Calculated properties

crystal, system, functional, result
third transition state for cleavage of the Si–O bond in the SiO2 cluster model Si(OSiH3)F2-OSiH3 by HF2⁻ in aqueous solution, "1 further explicit water, etchant at 1 mol/L, associative path; at this point: Si-O breaks and 2 H transfers", ωB97M-V/SMD//B3LYP-D4, Si-O Wiberg bond order (bond to the leaving group) 0.27; IAO partial charge of the central Si 1.95 e; IAO partial charge of the leaving oxygen atom -0.84 e
third intermediate in the aqueous cleavage of the Si-O bond of SiF3-OSi(OH)3 (a cluster model of SiO2) by water (helped by F⁻), "3 further explicit waters, etchant at 1 mol/L, associative path; at this point: adduct", ωB97M-V/SMD//B3LYP-D4, Si-O Wiberg bond order (bond to the leaving group) 0.34; IAO partial charge of the central Si 1.96 e; IAO partial charge of the leaving oxygen atom -0.86 e
second transition-state structure for breaking the Si-O bond between Si(OSiH3)(OH)2 and OSiH3 in a SiO2 cluster model through acid hydrolysis by H3O⁺ in aqueous solution, "2 further explicit waters, etchant at 1 mol/L, associative path; at this point: Si-O breaks and H transfer", ωB97M-V/SMD//B3LYP-D4, Si-O Wiberg bond order (bond to the leaving group) 0.21; IAO partial charge of the central Si 1.92 e; IAO partial charge of the leaving oxygen atom -0.86 e
the second transition state in the aqueous cleavage of the Si-O bond of SiF3-OSiH3 (a cluster model of SiO2) by OH⁻, "6 further explicit waters, etchant at 1 mol/L, associative path; at this point: Si-O forms", ωB97M-V/SMD//B3LYP-D4, Si-O Wiberg bond order (bond to the leaving group) 0.63; IAO partial charge of the central Si 1.97 e; IAO partial charge of the leaving oxygen atom -1.00 e; Wiberg bond index of the forming Si–O bond 0.10
the third transition state in the aqueous cleavage of the Si-O bond of Si(OH)3-OSi(OH)3 (a cluster model of SiO2) by water, "6 further explicit waters, in pure water, associative path; at this point: H transfer", ωB97M-V/SMD//B3LYP-D4, Si-O Wiberg bond order (bond to the leaving group) 0.40; IAO partial charge of the central Si 1.88 e; IAO partial charge of the leaving oxygen atom -0.91 e
"first transition state (TS1) of aqueous Si–N bond cleavage by H2O, assisted by H3PO4, in the Si(NH2)3-NH2 cluster model of silicon nitride", "3 further explicit waters, etchant at 1 mol/L, associative path; at this point: Si-O forms", ωB97M-V/SMD//B3LYP-D4, Wiberg bond index of the forming Si–O bond 0.14
the second intermediate in the aqueous cleavage of the Si-O bond of SiF3-OGa(OH)2(H2O) (a cluster model of a silicate of Ga) by OH⁻, "3 further explicit waters, etchant at 1 mol/L, associative path; at this point: adduct", ωB97M-V/SMD//B3LYP-D4, Si-O Wiberg bond order (bond to the leaving group) 0.77; IAO partial charge of the central Si 1.97 e; IAO partial charge of the leaving oxygen atom -1.02 e
the third transition state in the aqueous cleavage of the Si-O bond of SiF3-OSiH3 (a cluster model of SiO2) by acetic acid, "3 further explicit waters, etchant at 1 mol/L, associative path; at this point: 2 H transfers", ωB97M-V/SMD//B3LYP-D4, Si-O Wiberg bond order (bond to the leaving group) 0.49; IAO partial charge of the central Si 1.94 e; IAO partial charge of the leaving oxygen atom -0.90 e
first transition state in the aqueous cleavage of the Si-O bond of Si(OSiH3)(CH3)2-OSiH3 (a cluster model of a low-k organosilicate) by HF2⁻ with NH4⁺, "3 further explicit waters, etchant at 1 mol/L, its parts already together, associative path; at this point: Si-F forms and H transfer", ωB97M-V/SMD//B3LYP-D4, Si-O Wiberg bond order (bond to the leaving group) 0.67; IAO partial charge of the central Si 1.69 e; IAO partial charge of the leaving oxygen atom -0.99 e; Wiberg bond index of the forming Si–F bond 0.20
second intermediate in Si–O bond cleavage of Si(OSiH3)(OH)2-OSiH3 (SiO2 cluster model) by H3PO4 in water, "2 further explicit waters, etchant at 1 mol/L, associative path; at this point: adduct", ωB97M-V/SMD//B3LYP-D4, Si-O Wiberg bond order (bond to the leaving group) 0.36; IAO partial charge of the central Si 1.89 e; IAO partial charge of the leaving oxygen atom -0.84 e
first transition state in the aqueous cleavage of the Si-O bond of Si(OH)F2-OH by HF with H3PO4, "3 further explicit waters, etchant at 1 mol/L, its parts already together, associative path; at this point: Si-F forms", ωB97M-V/SMD//B3LYP-D4, Si-O Wiberg bond order (bond to the leaving group) 0.76; IAO partial charge of the central Si 2.01 e; IAO partial charge of the leaving oxygen atom -0.92 e; Wiberg bond index of the forming Si–F bond 0.20
third transition state in the aqueous cleavage of the Si-O bond of Si(OSiH3)(OH)2-OH (a cluster model of SiO2) by HF with H3PO4, "3 further explicit waters, etchant at 1 mol/L, its parts already together, associative path; at this point: Si-O breaks", ωB97M-V/SMD//B3LYP-D4, Si-O Wiberg bond order (bond to the leaving group) 0.23; IAO partial charge of the central Si 1.95 e; IAO partial charge of the leaving oxygen atom -0.74 e
second transition state in the aqueous cleavage of the Si-O bond of SiF3-OSiH3 (a cluster model of SiO2) by water (helped by acetic acid), "3 further explicit waters, etchant at 1 mol/L, associative path; at this point: Si-O forms", ωB97M-V/SMD//B3LYP-D4, Si-O Wiberg bond order (bond to the leaving group) 0.69; IAO partial charge of the central Si 2.01 e; IAO partial charge of the leaving oxygen atom -1.03 e; Wiberg bond index of the forming Si–O bond 0.06
the first transition state in the aqueous cleavage of the Si-O bond of Si(CH3)(OH)2-OSiH3 (a cluster model of a low-k organosilicate) by acid hydrolysis with H3O⁺, "6 further explicit waters, etchant at 1 mol/L, associative path; at this point: Si-O forms and H transfer", ωB97M-V/SMD//B3LYP-D4, Si-O Wiberg bond order (bond to the leaving group) 0.42; IAO partial charge of the central Si 1.78 e; IAO partial charge of the leaving oxygen atom -0.88 e; Wiberg bond index of the forming Si–O bond 0.41
Si(CH3)(OH)2-OSiH3 cluster (model of a low-k organosilicate) at the intermediate of aqueous Si-O bond cleavage by the OH⁻ anion, "1 further explicit water, etchant at 1 mol/L, associative path; at this point: adduct", ωB97M-V/SMD//B3LYP-D4, Si-O Wiberg bond order (bond to the leaving group) 0.50; IAO partial charge of the central Si 1.77 e; IAO partial charge of the leaving oxygen atom -1.05 e
first transition state in the aqueous cleavage of the Si-O bond of Si(C(CH3)3)(OH)2-OSiH3 (a cluster model of a low-k film or a silane's monolayer) by water, "3 further explicit waters, in pure water, associative path; at this point: Si-O forms and 2 H transfers", ωB97M-V/SMD//B3LYP-D4, Si-O Wiberg bond order (bond to the leaving group) 0.55; IAO partial charge of the central Si 1.73 e; IAO partial charge of the leaving oxygen atom -1.04 e; Wiberg bond index of the forming Si–O bond 0.49
"intermediate of the Si(OH)2F-OSiH3 + F⁻ reaction (Si–O cleavage, aqueous, SiO2 cluster model)", "6 further explicit waters, etchant at 1 mol/L, associative path; at this point: adduct", ωB97M-V/SMD//B3LYP-D4, Si-O Wiberg bond order (bond to the leaving group) 0.67; IAO partial charge of the central Si 1.93 e; IAO partial charge of the leaving oxygen atom -1.03 e
the first intermediate in the aqueous cleavage of the Si-O bond of Si(OH)F2-OSiH3 (a cluster model of SiO2) by acid hydrolysis with H3O⁺, "1 further explicit water, etchant at 1 mol/L, associative path; at this point: adduct", ωB97M-V/SMD//B3LYP-D4, Si-O Wiberg bond order (bond to the leaving group) 0.73; IAO partial charge of the central Si 2.02 e; IAO partial charge of the leaving oxygen atom -1.02 e
third transition state in the aqueous cleavage of the Si-O bond of SiF3-OGa(OH)2(H2O) (a cluster model of a silicate of Ga) by water, "3 further explicit waters, in pure water, associative path; at this point: Si-O breaks", ωB97M-V/SMD//B3LYP-D4, Si-O Wiberg bond order (bond to the leaving group) 0.13; IAO partial charge of the central Si 2.08 e; IAO partial charge of the leaving oxygen atom -0.84 e